First-principles data

skutterudite Ru4CeSb12 by r²SCAN+D4 -> spin moment at the Ce site 1.04 μ_B
K3SmAs2S8 in C2/c by revPBE+D3 -> enthalpy of formation -0.97 eV/atom